First-principles data

4H-SiC, complex formed by a Si-on-C antisite and an O interstitial defect, 4H polytype, charge -1, spin 1/2, on the hexagonal site of C, about Cs symmetry, nucleus: C with 4 Si at 1.88 to 1.89 Å, 3.22 Å from the atom with the most spin / r2SCAN on HSE06 geometries (remark: this charge is never the stable one; in a test radical the isotropic part was over 25% off the all-electron value) / ¹³C Fermi contact term a: 34.6 MHz / dipolar ¹³C hyperfine coupling constant T (A∥ = a_iso + 2T): 4.34 MHz
baddeleyite-type HfO2, complex formed by a Si dopant on a Hf site and a Ti dopant on a Hf site, charge -1, C1 symmetry, local vibrational mode: the 2nd highest of 3, mainly a stretch of O-Si / r2SCAN (remark: its lab check passed, but had no case like this) / change in harmonic wavenumber when the defect's silicon-28 atom is replaced by silicon-30: -5.1 cm⁻¹ / ¹⁶O → ¹⁸O isotope shift of the harmonic frequency for an O atom 1.65 Å from the defect Si atom: -31.0 cm⁻¹